CH2CHCH adsorbed on Ir(111) | rev-vdW-DF2 | shortest C–Ir bond length between adsorbate and surface: 2.02 angstrom | longest carbon-hydrogen bond length in the adsorbate: 1.11 angstrom | longest intra-adsorbate C-C bond length: 1.49 angstrom